Compound & Space group & Functional & Remark & Result \\
\hline
AsInSr & P3m1, trigonal & r2SCAN & - & electron band mass 0.26 mₑ \\
ordered Ba2Mg0.5Cd0.5 & P4/mmm, tetragonal & SevenNet-0 (machine-learned potential) & without LO-TO splitting & ω_max(Γ) 147 cm^-1 \\